Computed values

formula  space group  method  lowest optical phonon at the zone centre (negative if imaginary) [cm⁻¹]
HfCu2Zn  P4/mmm  DFT-r2SCAN  116.3